We ran harmonic transition-state theory on rev-vdW-DF2 on the dissociation step *CH$_{3}$C(C)NC → *CH$_{3}$CC + *CN on the (110) facet of CoAl terminated by both Al and Co (remark: this method missed its lab check on barriers; the program warned about an electronic state) and found that its log10 k$_{fwd}$ (s⁻¹) at 200 °C is 4.5, its log10 k$_{fwd}$ (s⁻¹) at 300 °C is 5.9 and its log10 k$_{fwd}$ (s⁻¹) at 400 °C is 7.0.
We ran optB88-vdW//r2SCAN+rVV10 on the reaction PhPO3H2 → C6H6O3P* + H* (by C-H scission; PhPO3H2 = phenylphosphonic acid) on Mo(110) (clean surface) (1.12 nm² cell) (remark: r2SCAN+rVV10 missed its lab check on barriers) and found that its activation barrier from the adsorbed state is 0.90 eV and its apparent activation energy relative to the separated reactants is -2.66 eV.
When Sc-doped antipolar orthorhombic Pbca ZrO$_{2}$ with 6.25% Sc on the cation sites and 1.56% charge-compensating O vacancies on the O sites (clamped to the polar phase's (001) plane at -1% biaxial strain, in its own lowest orientation, one quasi-random Zr30Sc2O63 cell) is calculated with r2SCAN+rVV10, the ECN of Sc is 6.3, the average bond distance of Sc to its bonded neighbors is 2.136 Å, the ECN of Zr is 6.8, the average bond distance of Zr to its bonded neighbors is 2.140 Å, the ECN of O is 3.4 and the average bond distance of O to its bonded neighbors is 2.138 Å.
We ran transition-state theory on r2SCAN+rVV10 on the reaction Si-O + NH3 → Si-NH2 + H-O of one molecule with one Si-O bond in Si$_{32}$P$_{4}$O$_{74}$ model of phosphosilicate glass with one phosphorus atom per eight silicon atoms (at one 1.63 Å bond picked for a low transition state and for a low product, with the attacked Si bonded to 4 O, and the leaving O to 1 P and 1 Si at an angle of 155° to the bond) (remark: not checked against measurements; the glass is a bond-switching model; may be several orders of magnitude too high; a higher saddle may lie on the way; no tunnelling or back reaction) and found that its log10 of the reaction rate constant k in s⁻¹ at 25 °C, starting from the molecular precursor state beside the bond is -4.4 and its log10 of the reaction rate per bond in s⁻¹ at 25 °C, in equilibrium with the gas at 1 bar is -4.4.